Q: What does LAK on r2SCAN geometries give for a Zn atom (bonded to 4 O at 1.86 to 2.23 Å) in amorphous InGaZnO4 with a low mass density of 5.53 g cm⁻³ (melt-quench model no. 5, without defects) (remark: such values missed their lab check; a learned potential made the glass)?
A: The ⁶⁷Zn C_Q is 31.1 MHz.